{"compound": "Hg2AsI", "space_group": "R3m", "method": "WC", "calculated band gap [eV]": 0.00}
{"compound": "InGa2N3", "space_group": "Cmc2_1", "method": "LDA", "calculated band gap [eV]": 0.97}
{"compound": "Rb4SnS4", "space_group": "P-43m", "method": "PBE0@PBE", "calculated band gap [eV]": 3.89}
{"compound": "ZnS", "system": "(10-10) film, about 13 Å thick, with O for the outermost S", "method": "PBE", "calculated band gap [eV]": 1.60}
{"compound": "Ga3PSb2 (010)", "space_group": "Imm2", "system": "thickness t = 19.0 Å", "method": "HSE06", "remark": "doubtful: the step to a band edge, which was taken from another method's bands, may not hold here", "calculated band gap [eV]": 0.92}
{"compound": "Li3AlGa2S6", "space_group": "C2", "system": "isolated sheet, 2-layer stack", "method": "LDA", "calculated band gap [eV]": 2.13}
{"compound": "Ge", "space_group": "Ia-3", "method": "revTPSS", "calculated band gap [eV]": 0.00}
{"compound": "GeCSi4", "space_group": "P-1", "method": "HSE06", "calculated band gap [eV]": 1.06}